Calculated properties

Compound & Symmetry & System & Theory & Remark & Result \\
\hline
monoclinic Bi$_3$AuPd & P2$_1$/m & slab: large & r²SCAN & −0.36 eV on another face & CO adsorption energy using the regularized-restored SCAN (r²SCAN) functional -0.67 eV \\
LuPdSn & F-43m & - & r²SCAN & - & volumetric mass density 9.60 g/cm3; energy above the convex hull of competing phases 31 meV atom⁻¹; cohesive energy 4.79 eV atom⁻¹; density of states at the Fermi level 0.86 per eV per atom \\
tetragonal Be$_6$Cu$_2$Pd & I4/mmm & - & r2SCAN+rVV10 & - & magnetization M 0.00 μ_B/atom \\
monoclinic SnZn$_{13}$Cd$_7$Mg$_7$Te$_{28}$ & C2 & - & HSEsol & - & volume 31.1 Å³ per atom \\
trigonal Ni$_3$Si$_5$P & P3m1 & - & r²SCAN & - & volume 13.2 Å³ per atom \\
GaSn2Sb & I-42d & - & r2SCAN+rVV10 & - & volumetric mass density 5.59 g/cm3; energy above the convex hull of competing phases 82 meV atom⁻¹; cohesive energy 3.21 eV atom⁻¹; density of states at the Fermi level 0.01 per eV per atom \\
orthorhombic sodium tantalate & Pnma & ion: O, by: vacancy, directions: 1 & a search for hops corrected in HSE06 (with a learned potential, which alone relaxed some or all structures) & here with no correction for the supercell's size & O vacancy migration barrier along the lowest-energy path (HSE06) 0.52 eV \\
triclinic W$_6$OsHfSr$_{24}$N$_{32}$ & P1 & (010) surface plane & r²SCAN & may be polar & specific surface energy 0.93 J/m² \\
AgVWO6 & P-1 & - & r²SCAN & - & magnetization M 0.00 μ_B/atom \\
hexagonal Sn$_2$Pt$_3$Pd$_3$Si & P$\bar{6}$2m & - & r²SCAN & - & volumetric mass density 13.23 g/cm3; energy above the convex hull of competing phases 17 meV atom⁻¹ \\
KInTe2 & I4/mcm & (301) surface & r2SCAN+rVV10 & - & specific surface energy 0.38 J/m² \\
Zr2CO & R-3m & - & r²SCAN & - & volumetric mass density 6.94 g/cm3; cohesive energy 7.30 eV atom⁻¹; density of states at the Fermi level 0.309 per eV per atom \\